{"formula": "orthorhombic V-Ru-Co-Pt compound VRuCoPt", "sg": "Pmmm", "xc": "hybrid DFT (HSE06)", "calculated band gap [eV]": 0.00}
{"formula": "trigonal GaAl3As3Sb", "sg": "P3m1", "case": "-1.2% biaxial strain in the (0001) plane", "xc": "DFT (LDA)", "remark": "doubtful: the gap is so narrow that the bands may be crossed or inverted", "calculated band gap [eV]": 0.11}
{"formula": "monoclinic sodium rubidium bismuth telluride NaRbBi2Te4", "sg": "C2", "xc": "M06-HF", "calculated band gap [eV]": 5.99}
{"formula": "hexagonal WC", "case": "+1.5% biaxial strain in the (11-20) plane", "xc": "OFR2", "calculated band gap [eV]": 0.00, "experiment": "unstrained WC (P-6m2): band gap = 0 eV (a metal, no gap)"}
{"formula": "NbTa3", "sg": "P42/mmc", "case": "on the lattice of NbW3", "xc": "hybrid DFT (HSE06)", "calculated band gap [eV]": 0.00}
{"formula": "orthorhombic AlInSbBi", "sg": "Pmm2", "case": "-0.8% biaxial strain in the (010) plane", "xc": "hybrid DFT (HSE06)", "calculated band gap [eV]": 0.21}
{"formula": "SnPtS4", "sg": "Imma", "case": "on the lattice of SnPtSe4", "xc": "hybrid DFT (HSE06)", "calculated band gap [eV]": 1.78}
{"formula": "orthorhombic barium calcium beryllium antimonide BaCaBeSb2", "sg": "Cmc21", "case": "-0.8% biaxial strain in the (100) plane", "xc": "DFT (PBEsol)", "remark": "doubtful: the gap is so narrow that the bands may be crossed or inverted", "calculated band gap [eV]": 0.07}
{"formula": "Ta2WSnS8", "sg": "P3m1", "xc": "hybrid DFT (HSE06)", "calculated band gap [eV]": 0.00}
{"formula": "tetragonal Pd-In compound Pd7In", "sg": "I4/mmm", "case": "+2% uniaxial strain along [100]", "xc": "DFT (r2SCAN)", "calculated band gap [eV]": 0.00}
{"formula": "MgAlB4", "sg": "P6/mmm", "case": "2 + 2 superlattice", "xc": "WC", "calculated band gap [eV]": 0.00, "experiment": "MgAlB4 (phase not stated): band gap = 0 eV (a metal, no gap)"}
{"formula": "B8 MgTe", "xc": "r2SCAN0", "calculated band gap [eV]": 2.50, "experiment": "MgTe (phase not stated): band gap = 3.49 eV"}
{"formula": "rhombohedral scandium aluminum nitride ScAlN2", "sg": "R3m", "case": "+2% biaxial strain in the (0001) plane", "xc": "hybrid DFT (HSE06)", "calculated band gap [eV]": 4.14}
{"formula": "MgZn7Ge4", "sg": "P-43m", "xc": "hybrid DFT (HSE06)", "calculated band gap [eV]": 0.00}
{"formula": "Mg5S3SeTe", "sg": "Imm2", "xc": "hybrid DFT (HSE06)", "calculated band gap [eV]": 2.53}
{"formula": "tetragonal Y-Au-In compound YAu2In2", "sg": "I4/mmm", "xc": "HSE12", "calculated band gap [eV]": 0.00}